DFT results

At the r2SCAN level, ordered Ba0.5Ca0.5N2 (No. 5) shows a lattice constant a of 6.666 Å, a lattice constant b of 4.157 Å and a lattice constant c of 6.926 Å.
According to r2SCAN, As_P (site 7 of 7) in Ga3In4P7 (No. 160) (substitution level 1/21) has a lattice constant a of 4.043 Å, a lattice constant c of 69.68 Å, a mean distance from the doped site to its 4 nearest neighbours of 2.583 Å and a change in volume per atom of 0.504 %.
At the r2SCAN level, Bi_Sn (site 3 of 3) in Sn5Se7 (No. 12) (with 6.67% bismuth) shows a lattice constant a of 13.36 Å, a lattice constant b of 4.044 Å, a lattice constant c of 12.66 Å, a mean distance from the doped site to its 3 nearest neighbours of 2.784 Å and a change in volume per atom of -0.377 %.
According to r2SCAN, Ag_Zn in ZnAu3 (No. 187) (substitution level 1/9) has a lattice constant a of 2.943 Å, a lattice constant c of 9.008 Å, a mean distance from the doped site to its 12 nearest neighbours of 2.840 Å and a change in volume per atom of 0.474 %.
According to PBEsol, Sn_Al (site 4 of 5) in Al7AgCa2 (No. 21) (substitution level 1/21) has a lattice constant a of 6.034 Å, a lattice constant b of 6.029 Å, a lattice constant c of 11.38 Å, a mean distance from the doped site to its 5 nearest neighbours of 2.756 Å and a change in volume per atom of 1.596 %.
At the r2SCAN level, Pt_Ni (site 2 of 2) in kagome-staircase nickel orthovanadate (substitution level 1/6) shows a lattice constant a of 5.982 Å, a lattice constant b of 11.64 Å, a lattice constant c of 8.168 Å, a mean distance from the doped site to its 6 nearest neighbours of 2.174 Å and a change in volume per atom of 3.718 %.
According to r2SCAN, Pt_Co in FeCo2Si (No. 225) (substitution level 1/16) has a lattice constant a of 5.642 Å, a mean distance from the doped site to its 8 nearest neighbours of 2.525 Å and a change in volume per atom of 2.295 %.
According to r²SCAN+D3(BJ), ordered W0.5Mo0.5S1.5Se0.5 (No. 187) has a lattice constant a of 3.199 Å and a lattice constant c of 25.10 Å.
At the PBEsol level, a thin (110)-oriented layer of InZnY2 (approximately 8 Å thick) shows a lattice constant a of 5.129 Å, a lattice constant b of 7.253 Å, a mean distance to the nearest neighbour of 3.080 Å and a height between the outermost atoms of 5.360 Å.
At the rev-vdW-DF2 level, FeCoPBr (Pmm2) shows a lattice constant a of 3.604 Å, a lattice constant b of 3.679 Å, a lattice constant c of 5.192 Å, a density of 5.443 g/cm³, a mean distance to the nearest neighbour of 2.208 Å and a mean spacing of the layers of 5.192 Å.
According to r2SCAN, SnCuAu4Mg2 (No. 166) has a lattice constant a of 4.579 Å, a lattice constant c of 23.21 Å, a density of 12.04 g/cm³, a mean distance to the nearest neighbour of 2.710 Å and a shortest distance between two atoms of 2.677 Å.
At the r2SCAN level, Pb_Al in Al3CuZr3Si2 (No. 157) (substitution level 1/9) shows a lattice constant a of 6.822 Å, a lattice constant c of 3.795 Å, a mean distance from the doped site to its 12 nearest neighbours of 2.936 Å and a change in volume per atom of 2.195 %.
At the r2SCAN level, Fe substituting for Al in In2AlAs3 (P21) (1 in 4) shows a lattice constant a of 4.206 Å, a lattice constant b of 6.908 Å, a lattice constant c of 11.10 Å, a mean distance from the doped site to its 4 nearest neighbours of 2.447 Å and a change in volume per atom of -0.135 %.
According to HSE06, Cd_Ga in Ga3Sr3Si2SbO14 (No. 150) (with 16.7% cadmium) has a lattice constant a of 8.314 Å, a lattice constant c of 5.155 Å, a mean distance from the doped site to its 4 nearest neighbours of 2.116 Å and a change in volume per atom of 1.903 %.
According to r2SCAN, Mn_Pb in lead(IV) oxide (PbO2) (No. 62) (substitution level 1/8) has a lattice constant a of 8.267 Å, a lattice constant b of 3.420 Å, a lattice constant c of 5.591 Å, a mean distance from the doped site to its 7 nearest neighbours of 2.096 Å and a change in volume per atom of -1.638 %.
At the r2SCAN level, Ga_Fe in FeHf3N (No. 63) (substitution level 1/6) shows a lattice constant a of 3.238 Å, a lattice constant b of 11.16 Å, a lattice constant c of 8.626 Å, a mean distance from the doped site to its 6 nearest neighbours of 2.728 Å and a change in volume per atom of 1.111 %.
At the r2SCAN level, AlPt2 (No. 62) shows a lattice constant a of 5.416 Å, a lattice constant b of 4.077 Å and a lattice constant c of 7.929 Å.
According to r2SCAN, Pb_Ga in GaAgFr2F6 (No. 225) (substitution level 1/4) has a lattice constant a of 9.027 Å, a mean distance from the doped site to its 6 nearest neighbours of 2.335 Å and a change in volume per atom of 4.298 %.
At the r²SCAN+D3(BJ) level, Se_S (site 2 of 8) in SnTi2ZrS8 (No. 156) (substitution level 1/24) shows a lattice constant a of 3.552 Å, a lattice constant c of 23.50 Å, a mean distance from the doped site to its 3 nearest neighbours of 2.660 Å and a change in volume per atom of 0.591 %.
According to r2SCAN, C_N in ordered Ga0.25Al0.75N (No. 121) (substitution level 1/20) has a lattice constant a of 4.412 Å, a lattice constant c of 8.835 Å, a mean distance from the doped site to its 4 nearest neighbours of 1.971 Å and a change in volume per atom of 0.876 %.
According to r2SCAN, P substituting for S (site 2 of 2) in Cd2Zn2S3Se (Amm2) (1 in 12) has a lattice constant a of 3.983 Å, a lattice constant b of 7.956 Å, a lattice constant c of 11.67 Å, a mean distance from the doped site to its 4 nearest neighbours of 2.418 Å and a change in volume per atom of 0.011 %.
At the r2SCAN level, Hf_In (site 6 of 8) in ordered InAs0.5Sb0.5 (No. 8) (substitution level 1/24) shows a lattice constant a of 7.763 Å, a lattice constant b of 4.482 Å, a lattice constant c of 29.43 Å, a mean distance from the doped site to its 4 nearest neighbours of 2.775 Å and a change in volume per atom of 0.199 %.
At the r2SCAN level, Au3Mg2Ca3 (No. 162) shows a lattice constant a of 8.583 Å and a lattice constant c of 5.988 Å.
According to r2SCAN, F_O (site 1 of 4) in ZnCuP2O7 (No. 5) (substitution level 1/28) has a lattice constant a of 6.691 Å, a lattice constant b of 8.260 Å, a lattice constant c of 4.559 Å, a mean distance from the doped site to its 2 nearest neighbours of 1.796 Å and a change in volume per atom of 1.190 %.